Calculated properties

## CoNi2Si2Ti in Pmc21, orthorhombic, neutral missing cobalt atom, pure-element reservoirs, 24-atom supercell
PET-OMat-S (machine-learned potential) results
ΔE_f: 1.42 eV

## ClFPb in Pmmn, orthorhombic, neutral native fluorine interstitial, in-plane strain: -2% biaxial, plane: (100), cell size: 24 atoms, μ_i = μ_i(pure element)
r2SCAN+rVV10 results
remark: doubtful: it includes the strain energy of another functional's geometry
ΔE_f: 0.19 eV

## NbWS4 in Pmma, neutral S-on-W antisite, 24-atom cell, from the pure elements
PET-MAD-S 1.6 (machine-learned potential) results
remark: doubtful: it includes the strain energy of another functional's geometry
ΔE_f: 5.14 eV

## Y2GeSiO7 in Cm, neutral O vacancy (site 4 of 5), 33-atom cell, from the pure elements
DFT (PBE) results
remark: doubtful: it includes the strain energy of another functional's geometry
ΔE_f: 3.56 eV

## Sr5Al9 in R-3m, neutral Al vacancy (3-fold site), 28-atom cell, Sr-rich
MACE-MPA-0 (machine-learned potential) results
ΔE_f: 0.66 eV

## Be3CdHgSe5 in Imm2, orthorhombic, neutral selenium on the mercury site, pure-element reservoirs, 50-atom supercell
PBEsol+D3 results
remark: doubtful: it includes the strain energy of another functional's geometry
ΔE_f: 1.55 eV

## Ge2Si3Sn in P3m1, trigonal, neutral germanium on the silicon site (next to 1 Ge and 3 Sn), pure-element reservoirs, 24-atom supercell
PET-OMat-S (machine-learned potential) results
ΔE_f: -0.06 eV

## CdInSc6 in P-6m2, hexagonal, neutral native cadmium interstitial, pure-element reservoirs, 24-atom supercell
PET-MAD-S 1.6 (machine-learned potential) results
ΔE_f: 2.18 eV

## Al6Cu5Ir in Pmmm, orthorhombic, neutral missing copper atom (next to 8 Al), pure-element reservoirs, 24-atom supercell
PET-MAD-S 1.6 (machine-learned potential) results
ΔE_f: 0.03 eV

## NaLuS2 in R-3m, neutral S interstitial, 28-atom cell, from the pure elements
MACE-MPA-0 (machine-learned potential) results
ΔE_f: 1.59 eV

## GaInN3Sc in P3m1, trigonal, neutral indium on the gallium site, pure-element reservoirs, 24-atom supercell
DFT (PBE) results
ΔE_f: 0.79 eV

## C15 Laves phase TaV2, neutral missing tantalum atom, supercell size: 24 atoms, chemical potential limit: Ta-rich
TPSS results
remark: doubtful: it includes the strain energy of another functional's geometry
ΔE_f: 6.02 eV